## gaseous MoO2FCl⁻, doublet, anion of: chlorofluorodioxomolybdenum
ωB97X-D3(BJ) results
Mo Hirshfeld charge: 0.69 e
Hirshfeld atomic charge of each O: -0.47 e
F Hirshfeld charge: -0.36 e
Cl Hirshfeld charge: -0.38 e
Hirshfeld spin on Mo: 0.81
Hirshfeld spin on each O: 0.03

## gaseous MoI4⁻, quartet, anion of: molybdenum tetraiodide
ωB97X-D3(BJ) results
Mo Hirshfeld charge: 0.27 e
minimum Hirshfeld charge on a single I atom: -0.35 e
maximum Hirshfeld partial charge among the I atoms: -0.29 e
Hirshfeld spin on Mo: 2.46
minimum Hirshfeld spin population on any I atom: 0.13
highest Hirshfeld spin population among the iodine atoms: 0.14